Computed values

At the ωB97M-V//r2SCAN+rVV10 level, the reaction Hf(acac)4* → Hf vacancy + Hf(acac)4(g) at a top Hf atom (originally bonded to already come out onto the surface, 6.3 Å from its site, and has 6 F) on fluorinated monoclinic HfO2(-111), with 18.3 F per nm² (in a rebuilt form of the surface, 1.31 nm² cell) (remark: not checked against measurements; a state may be metastable; crowded by its periodic images; the surface has many rebuilt forms, and lower ones may exist; the surface is metastable, as it has a lower form) shows an energy cost of releasing the etch product from the surface into the gas phase of 4.26 eV. At the HSE06-D3(BJ)//r2SCAN+rVV10 level, the reaction AlI2* + F* → AlFI2(g) at the added Al atom (originally bonded to 5 F) on (01-12) face of α-AlF3 after addition of one AlF3 formula unit (1.92 nm² cell) (remark: not checked against measurements; a state may be metastable) shows an energy cost of releasing the etch product from the surface into the gas phase of 2.86 eV. According to HSE06-D3(BJ)//r2SCAN+rVV10, the reaction Zr(PMe3)2* + 4 F* → ZrF4(PMe3)2(g) at the added Zr atom (originally bonded to 6 F) on β-ZrF4(100) with one added ZrF4 unit (1.54 nm² cell) (remark: not checked against measurements; a state may be metastable) has an energy cost of releasing the etch product from the surface into the gas phase of 2.77 eV. At the rev-vdW-DF2//r2SCAN+rVV10 level, the reaction Ga(acac)2* + F* → Ga vacancy + GaF(acac)2(g) at a top Ga atom (originally bonded to 5 F) on a-GaF3 (1.39 nm² cell) (remark: not checked against measurements; a state may be metastable; one site of one small amorphous model) shows an energy cost of releasing the etch product from the surface into the gas phase of 2.55 eV. According to HSE06-D3(BJ)//r2SCAN+rVV10, the reaction In(Me2amd)3* → In vacancy + In(Me2amd)3(g) (Me2amd = N,N'-dimethylacetamidinate) at a top In atom (originally bonded to 3 O and 3 F) on F-terminated bixbyite In2O3(111) (3.4 F nm⁻²) (1.78 nm² cell) (remark: not checked against measurements; a state may be metastable) has an energy cost of releasing the etch product from the surface into the gas phase of 3.48 eV. According to ωB97M-V//r2SCAN+rVV10, the reaction Hf(OiPr)* + 3 Cl* → Hf vacancy + HfCl3(OiPr)(g) at a top Hf atom (originally bonded to 4 O and 3 Cl) on chlorinated monoclinic HfO2(-111), with 9.2 Cl per nm² (1.31 nm² cell) (remark: not checked against measurements; a state may be metastable; includes the strain of a crowded layer; may include a rearrangement of the surface) has an energy cost of releasing the etch product from the surface into the gas phase of 2.07 eV. According to ωB97M-V//r2SCAN+rVV10, the reaction Zr(CH3)2* + 2 F* → Zr vacancy + ZrF2(CH3)2(g) at a top Zr atom (originally bonded to 6 F) on a-ZrF4 (1.39 nm² cell) (remark: not checked against measurements; one site of one small amorphous model) has an energy cost of releasing the etch product from the surface into the gas phase of 2.84 eV. According to ωB97M-V//r2SCAN+rVV10, the reaction AlBr2* + F* → Al vacancy + AlFBr2(g) at a top Al atom (originally bonded to 4 F and 2 O) on a-AlOF (in a rebuilt form of the surface, 1.39 nm² cell) (remark: not checked against measurements; a state may be metastable; one site of one small amorphous model) has an energy cost of releasing the etch product from the surface into the gas phase of 5.21 eV. At the RPBE//r2SCAN+rVV10 level, the reaction Al(hfac)3* → Al vacancy + Al(hfac)3(g) at a top Al atom (originally bonded to 3 O and 3 F) on fluorinated α-Al2O3(0001), θ(F) = 15.3 nm⁻² (1.37 nm² cell) (remark: not checked against measurements) shows an energy cost of releasing the etch product from the surface into the gas phase of -0.81 eV. According to ωB97M-V//r2SCAN+rVV10, the reaction Sn(HCOO)2* + 2 F* → Sn vacancy + SnF2(HCOO)2(g) at a top Sn atom (originally bonded to 5 O and 1 F) on fluorinated rutile SnO2(110) (9.3 F/nm²) (1.29 nm² cell) (remark: not checked against measurements; a state may be metastable; sensitive to the slab's thickness) has an energy cost of releasing the etch product from the surface into the gas phase of 4.69 eV. At the RPBE//r2SCAN+rVV10 level, the reaction GaH2* + F* → Ga vacancy + GaH2F(g) at a top Ga atom (originally bonded to 3 F and 2 O) on fluorinated β-Ga2O3(010), with 11.6 F per nm² (1.37 nm² cell) (remark: not checked against measurements; a state may be metastable; the surface is metastable, as it has a lower form) shows an energy cost of releasing the etch product from the surface into the gas phase of 1.77 eV. According to ωB97M-V//r2SCAN+rVV10, the reaction Mg(CH3)2* → Mg vacancy + Mg(CH3)2(g) at a top Mg atom (originally bonded to 5 Cl) on MgCl2(10-14) (1.56 nm² cell) (remark: not checked against measurements) has an energy cost of releasing the etch product from the surface into the gas phase of 2.27 eV. According to RPBE//r2SCAN+rVV10, the reaction TiCl* + 3 F* → Ti vacancy + TiF3Cl(g) at a top Ti atom (originally bonded to 4 O and 2 F) on fluorinated anatase TiO2(101), with 10.3 F per nm² (1.16 nm² cell) (remark: not checked against measurements) has an energy cost of releasing the etch product from the surface into the gas phase of 1.11 eV. According to r2SCAN+rVV10, the reaction HfCl3* + F* → Hf vacancy + HfFCl3(g) at a top Hf atom (originally bonded to 6 F) on a-HfF4 (1.39 nm² cell) (remark: not checked against measurements; a state may be metastable; one site of one small amorphous model) has an energy cost of releasing the etch product from the surface into the gas phase of 2.69 eV. At the RPBE//r2SCAN+rVV10 level, the reaction Co(TMEDA)* + 2 Cl* → CoCl2(TMEDA)(g) (TMEDA = tetramethylethylenediamine) at the added Co atom (originally bonded to 4 Cl) on CoCl2(10-14) surface with one added formula unit of CoCl2 (1.49 nm² cell) (remark: not checked against measurements; its electronic state is in doubt) shows an energy cost of releasing the etch product from the surface into the gas phase of 0.00 eV. According to RPBE//r2SCAN+rVV10, the reaction LaH2* + F* → La vacancy + LaH2F(g) at a top La atom (originally bonded to 9 F) on (0001) surface of LaF3 (1.33 nm² cell) (remark: not checked against measurements) has an energy cost of releasing the etch product from the surface into the gas phase of 3.90 eV. According to rev-vdW-DF2//r2SCAN+rVV10, the reaction Ni(CF3COO)* + Cl* → Ni vacancy + NiCl(CF3COO)(g) at a top Ni atom (originally bonded to 5 Cl) on (10-14) surface of NiCl2 (1.44 nm² cell) (remark: not checked against measurements) has an energy cost of releasing the etch product from the surface into the gas phase of 2.76 eV. At the rev-vdW-DF2//r2SCAN+rVV10 level, the reaction Zn(OiPr)2* → Zn vacancy + Zn(OiPr)2(g) at a top Zn atom (originally bonded to 4 F and 1 O) on (10-10) surface of fluorinated wurtzite-type ZnO, 11.9 F atoms/nm² (1.34 nm² cell) (remark: not checked against measurements; the surface is metastable, as it has a lower form) shows an energy cost of releasing the etch product from the surface into the gas phase of 3.08 eV. At the RPBE//r2SCAN+rVV10 level, the reaction Cu(hfac)2* + 2 H* (on O) → Cu vacancy holding 2 H + Cu(hfac)2(g) at a top Cu atom (originally bonded to 3 O) on clean (111) surface of CuO (1.39 nm² cell) (remark: not checked against measurements; a state may be metastable; another spin state is close in energy; crowded by its periodic images; its electronic state is in doubt; r2SCAN+rVV10 distorts this crystal's cell) shows an energy cost of releasing the etch product from the surface into the gas phase of -1.51 eV. At the RPBE//r2SCAN+rVV10 level, the reaction Ru(CO)4* → Ru(CO)4(g) at the added Ru atom (originally bonded to 3 Ru) on Ru(0001) with a single adatom (1.57 nm² cell) (remark: not checked against measurements; a state may be metastable; its electronic state is in doubt) shows an energy cost of releasing the etch product from the surface into the gas phase of 1.74 eV.